{"formula": "Cd₂Pb₃S₃Se₂", "sg": "R3̄m", "xc": "PBEsol", "median energy of optical transitions [eV]": 3.005}
{"formula": "Tl2RbAsF6", "sg": "Fm-3m", "case": "on the lattice of Cs2RbAsF6", "xc": "r2SCAN", "median energy of optical transitions [eV]": 8.041}
{"formula": "LiBi₂NbO₆", "sg": "R3", "case": "R3 configuration, 67% heteroatomic pairs", "xc": "PBEsol", "remark": "doubtful: a label or description may not fit the structure that was computed", "median energy of optical transitions [eV]": 5.460, "relative energy taking the R3 atomic ordering with 71% unlike-species pairs as zero [meV per atom]": 56.37}
{"formula": "RbAlS₂", "sg": "Ama2", "xc": "PBEsol", "median energy of optical transitions [eV]": 6.961, "ΔE relative to Immm [meV per atom]": -2.11}
{"formula": "MgSiO₃ post-perovskite", "sg": "Cmcm", "case": "under an applied pressure of 1.5 GPa", "xc": "TASK", "median energy of optical transitions [eV]": 16.55}
{"formula": "tetragonal BiOBr", "sg": "P4/nmm", "case": "-4.5% biaxial strain in the (001) plane", "xc": "LAK", "median energy of optical transitions [eV]": 6.698}
{"formula": "HgZn₅S₅Se", "sg": "P3m1", "case": "-2.4% [0001] uniaxial strain, lateral dimensions fixed", "xc": "PBEsol", "median energy of optical transitions [eV]": 5.700, "strain energy per atom [meV per atom]": 5.953, "stress along the uniaxial loading direction (positive for tension) [GPa]": -3.502}
{"formula": "Rb₂VSeCl₅", "sg": "I4mm", "case": "at the lattice parameters of Rb₂NbSeCl₅", "xc": "PBEsol", "median energy of optical transitions [eV]": 3.566}
{"formula": "Ca₃WO₆", "sg": "P2₁/c", "case": "uniaxial [100] strain of +1.2%", "xc": "PBEsol", "median energy of optical transitions [eV]": 7.549, "strain energy per atom [meV per atom]": 0.837, "stress along the uniaxial loading direction (positive for tension) [GPa]": 1.968}
{"formula": "K₂PdTe₂", "sg": "Cmc2₁", "xc": "r2SCAN", "median energy of optical transitions [eV]": 3.239}
{"formula": "Bi₂O₂Se", "sg": "I4/mmm", "xc": "DD-r2SCANH", "median energy of optical transitions [eV]": 4.483}
{"formula": "LaAlSe₂", "sg": "Cm", "case": "under an applied pressure of 3 GPa", "xc": "SCAN+rVV10", "median energy of optical transitions [eV]": 3.130}
{"formula": "ordered Mg₀.₅Hg₀.₅Se₀.₇₅S₀.₂₅", "sg": "Pm", "xc": "r2SCAN", "median energy of optical transitions [eV]": 5.029}
{"formula": "ordered In₀.₂₅Al₀.₇₅As₀.₇₅P₀.₂₅", "sg": "Amm2", "case": "applied [100]–[001] shear of +4.5%", "xc": "r2SCAN", "median energy of optical transitions [eV]": 4.712, "strain energy per atom [meV per atom]": 7.876, "τ_shear [GPa]": 2.383}
{"formula": "Ca4HfPtO8", "sg": "P2/m", "case": "-4.5% biaxial strain in the (010) plane, other dimensions held", "xc": "PBEsol", "median energy of optical transitions [eV]": 7.895, "strain energy per atom [meV per atom]": 56.51, "mean in-plane stress σ∥ (positive = tensile) [GPa]": -17.11}
{"formula": "CdGeMg₂O₄", "sg": "Pmm2", "xc": "rev-vdW-DF2", "median energy of optical transitions [eV]": 4.172}
{"formula": "SrO₂", "sg": "Pnma", "case": "(001) in-plane biaxial strain of +0.8%", "xc": "r2SCAN", "median energy of optical transitions [eV]": 10.12, "mean in-plane stress σ∥ (positive = tensile) [GPa]": 0.717}
{"formula": "RbBaP", "sg": "F4̄3m", "case": "at the lattice parameters of KBaP", "xc": "HSE06+BSE", "median energy of optical transitions [eV]": 3.695}
{"formula": "cubic perovskite SrTiO₃", "xc": "OFR2", "median energy of optical transitions [eV]": 5.666}
{"formula": "ordered SrHf₀.₅Ti₀.₅O₃", "sg": "P4/mmm", "case": "under an applied pressure of 2.5 GPa", "xc": "r2SCAN", "median energy of optical transitions [eV]": 7.944}
{"formula": "CdPb₃SSe₃", "sg": "Amm2", "case": "Amm2 configuration", "xc": "HSE06", "median energy of optical transitions [eV]": 3.385}
{"formula": "ordered AlAs₀.₇₅Sb₀.₂₅", "sg": "P4̄m2", "xc": "PBEsol", "median energy of optical transitions [eV]": 3.972}
{"formula": "ordered Na₂Al₀.₅Ga₀.₅F₅", "sg": "C2/m", "case": "applied [100]–[010] shear of +5.4%", "xc": "PBEsol", "median energy of optical transitions [eV]": 14.45, "strain energy per atom [meV per atom]": 2.011, "τ_shear [GPa]": 0.829}
{"formula": "Ca₃Ga₃Sn₂VO₁₄", "sg": "P321", "case": "at the lattice parameters of Ca₃Al₃Sn₂VO₁₄", "xc": "r2SCAN", "median energy of optical transitions [eV]": 7.466}